{"compound": "Zn2Sc2O5", "space_group": "R3m", "method": "r²SCAN", "root-mean-square displacement of zinc along the c axis at 298 K [angstrom]": 0.076, "√⟨u_⊥c²⟩ of Zn at 298 K [angstrom]": 0.087, "root-mean-square displacement of scandium along the c axis at 298 K [angstrom]": 0.088, "√⟨u_⊥c²⟩ of Sc at 298 K [angstrom]": 0.070, "root-mean-square displacement of oxygen along the c axis at 298 K [angstrom]": 0.083, "√⟨u_⊥c²⟩ of O at 298 K [angstrom]": 0.080}
{"compound": "BaBiMgF7", "space_group": "#14", "method": "r²SCAN", "rms displacement of Mg along the a axis at 298 K [angstrom]": 0.109, "Mg rms displacement from equilibrium along b, ⟨u_b²⟩^(1/2), at 298 K [angstrom]": 0.098, "root-mean-square displacement of magnesium along the c axis at 298 K [angstrom]": 0.096, "rms displacement of F along the a axis at 298 K [angstrom]": 0.149, "F rms displacement from equilibrium along b, ⟨u_b²⟩^(1/2), at 298 K [angstrom]": 0.136, "root-mean-square displacement of fluorine along the c axis at 298 K [angstrom]": 0.136}
{"compound": "Ba3AlS4Br", "space_group": "#62", "method": "r²SCAN+rVV10", "rms displacement of S along the a axis at 298 K [angstrom]": 0.119, "S rms displacement from equilibrium along b, ⟨u_b²⟩^(1/2), at 298 K [angstrom]": 0.112, "root-mean-square displacement of sulfur along the c axis at 298 K [angstrom]": 0.119, "rms displacement of Br along the a axis at 298 K [angstrom]": 0.108, "Br rms displacement from equilibrium along b, ⟨u_b²⟩^(1/2), at 298 K [angstrom]": 0.127, "root-mean-square displacement of bromine along the c axis at 298 K [angstrom]": 0.122}
{"compound": "LuSBr", "space_group": "#59", "method": "r²SCAN+rVV10", "rms displacement of Lu along the a axis at 298 K [angstrom]": 0.088, "Lu rms displacement from equilibrium along b, ⟨u_b²⟩^(1/2), at 298 K [angstrom]": 0.083, "root-mean-square displacement of lutetium along the c axis at 298 K [angstrom]": 0.124, "rms displacement of S along the a axis at 298 K [angstrom]": 0.097, "S rms displacement from equilibrium along b, ⟨u_b²⟩^(1/2), at 298 K [angstrom]": 0.075, "root-mean-square displacement of sulfur along the c axis at 298 K [angstrom]": 0.123}
{"compound": "BaAgAuS2", "space_group": "#67", "method": "r²SCAN", "rms displacement of Ag along the a axis at 298 K [angstrom]": 0.150, "Ag rms displacement from equilibrium along b, ⟨u_b²⟩^(1/2), at 298 K [angstrom]": 0.152, "root-mean-square displacement of silver along the c axis at 298 K [angstrom]": 0.164, "rms displacement of Ba along the a axis at 298 K [angstrom]": 0.131, "Ba rms displacement from equilibrium along b, ⟨u_b²⟩^(1/2), at 298 K [angstrom]": 0.154, "root-mean-square displacement of barium along the c axis at 298 K [angstrom]": 0.107}
{"compound": "orthorhombic cesium alanate", "method": "r²SCAN", "rms displacement of Cs along the a axis at 298 K [angstrom]": 0.191, "Cs rms displacement from equilibrium along b, ⟨u_b²⟩^(1/2), at 298 K [angstrom]": 0.220, "root-mean-square displacement of cesium along the c axis at 298 K [angstrom]": 0.200, "rms displacement of Al along the a axis at 298 K [angstrom]": 0.207, "Al rms displacement from equilibrium along b, ⟨u_b²⟩^(1/2), at 298 K [angstrom]": 0.214, "root-mean-square displacement of aluminum along the c axis at 298 K [angstrom]": 0.203}
{"compound": "K2Hf2O5", "space_group": "Pnna", "method": "r²SCAN", "rms displacement of O along the a axis at 298 K [angstrom]": 0.089, "O rms displacement from equilibrium along b, ⟨u_b²⟩^(1/2), at 298 K [angstrom]": 0.087, "root-mean-square displacement of oxygen along the c axis at 298 K [angstrom]": 0.088}
{"compound": "Na2BeSe2", "space_group": "Ibam", "method": "r²SCAN", "rms displacement of Na along the a axis at 298 K [angstrom]": 0.153, "Na rms displacement from equilibrium along b, ⟨u_b²⟩^(1/2), at 298 K [angstrom]": 0.142, "root-mean-square displacement of sodium along the c axis at 298 K [angstrom]": 0.148, "rms displacement of Be along the a axis at 298 K [angstrom]": 0.117, "Be rms displacement from equilibrium along b, ⟨u_b²⟩^(1/2), at 298 K [angstrom]": 0.120, "root-mean-square displacement of beryllium along the c axis at 298 K [angstrom]": 0.111}
{"compound": "AgB2O4", "space_group": "#122", "method": "r²SCAN", "root-mean-square displacement of silver along the c axis at 298 K [angstrom]": 0.075, "√⟨u_⊥c²⟩ of Ag at 298 K [angstrom]": 0.071, "root-mean-square displacement of boron along the c axis at 298 K [angstrom]": 0.063, "√⟨u_⊥c²⟩ of B at 298 K [angstrom]": 0.061, "root-mean-square displacement of oxygen along the c axis at 298 K [angstrom]": 0.071, "√⟨u_⊥c²⟩ of O at 298 K [angstrom]": 0.066}
{"compound": "lanthanum phosphate", "space_group": "#63", "method": "r²SCAN", "rms displacement of O along the a axis at 298 K [angstrom]": 0.110, "O rms displacement from equilibrium along b, ⟨u_b²⟩^(1/2), at 298 K [angstrom]": 0.088, "root-mean-square displacement of oxygen along the c axis at 298 K [angstrom]": 0.106}
{"compound": "Mg3Nb2O8", "space_group": "#64", "method": "r²SCAN", "rms displacement of O along the a axis at 298 K [angstrom]": 0.082, "O rms displacement from equilibrium along b, ⟨u_b²⟩^(1/2), at 298 K [angstrom]": 0.084, "root-mean-square displacement of oxygen along the c axis at 298 K [angstrom]": 0.081}
{"compound": "InF2", "space_group": "#15", "method": "r²SCAN", "rms displacement of In along the a axis at 298 K [angstrom]": 0.127, "In rms displacement from equilibrium along b, ⟨u_b²⟩^(1/2), at 298 K [angstrom]": 0.113, "root-mean-square displacement of indium along the c axis at 298 K [angstrom]": 0.141, "rms displacement of F along the a axis at 298 K [angstrom]": 0.141, "F rms displacement from equilibrium along b, ⟨u_b²⟩^(1/2), at 298 K [angstrom]": 0.144, "root-mean-square displacement of fluorine along the c axis at 298 K [angstrom]": 0.147}